DFT results

cubic strontium fluoride in Fm-3m (under biaxial strain of +0.5% in the (001) plane) was studied in PBE (remark: doubtful), where its orientationally averaged effective hole mass (harmonic average) equals 2.278 m₀. Within PBE, cubic K2SeBr6 (potassium hexabromoselenate) in Fm-3m (-2% strain applied along the [111] axis) is found to have a strain energy of 0.860 meV/atom and a uniaxial stress (tension positive) of -0.359 GPa.